Simulation summary

Ba4SnS5 (I4/m) by r2SCAN → onset of strong absorption (10 per μm) 1.902 eV, refractive index at 193 nm 2.145, extinction coefficient at 193 nm 1.212
Ge₄SeTe₂S (Cm) by evGW@r²SCAN (remark: doubtful) → onset of strong absorption (10 per μm) 0.764 eV, reflectance at 589 nm 69.70 %, refractive index at 589 nm 3.920, extinction coefficient at 589 nm 5.249, refractive index at 193 nm 1.155, extinction coefficient at 193 nm 2.256
Bi₃Sb₅O₄S₈ (Imm2) by HSE06+D3(BJ) → onset of strong absorption (10 per μm) 1.222 eV, reflectance at 589 nm 49.70 %, refractive index at 589 nm 4.257, extinction coefficient at 589 nm 2.494, refractive index at 193 nm 1.546, extinction coefficient at 193 nm 2.488
CsAsF₄ (C2) by HSE06 → onset of strong absorption (10 per μm) 6.531 eV, reflectance at 589 nm 3.953 %, refractive index at 589 nm 1.496, extinction coefficient at 589 nm 0.000, refractive index at 193 nm 1.809, extinction coefficient at 193 nm 0.099